DFT results

Q: What does G0W0@r²SCAN, before the exciton give for triclinic AlO18Si7V (space group P1, #1)?
A: The calculated band gap by G0W0, before the exciton is 6.75 eV.

Task: estimate the HSE06 hybrid DFT result for HfZrO4 (space group P-4m2).
Answer: calculated least direct gap 6.04 eV

Task: estimate the r²SCAN+rVV10 result for triclinic AsTe2Zn3 (space group P1, #1).
Answer: density 5.80 g/cm³, energy above competing phases 75 meV/atom and cohesive energy 2.53 eV/atom

Task: estimate the r2SCAN meta-GGA result for O2V(M1) (space group P2_1/c, #14).
Answer: calculated band gap 0.00 eV
Experimentally, it has a band gap of 0.6 eV (298 K).